Simulation summary

| compound | symmetry | case | functional | remark | result |
|---|---|---|---|---|---|
| LiErRh2 | Fm-3m | compare: mixture | RPBE | 4f levels left out | bandgap computed using the RPBE functional 0.00 eV |
| BBeGd | P$\bar{6}$m2 | - | r2SCAN | - | ΔE$_{f}$ -0.19 eV atom⁻¹ |
| CoF$_{4}$ | P2$_{1}$/c | element: Co | PBEsol+U+V | - | average U value from linear response theory 7.44 eV; average intersite interaction V with the ligands from linear-response theory 1.33 eV; PBEsol+U+V d-orbital weight at the VBM 16 % |
| Ag$_{2}$Cs$_{2}$F$_{9}$ | C2/m | - | r2SCAN | the magnetic order is undecided | site magnetic moment (max.) 0.41 Bohr magnetons; μ_0M_s 0.04 T; ferromagnetic stabilization energy relative to the lowest competing magnetic order 0.0 meV per magnetic atom |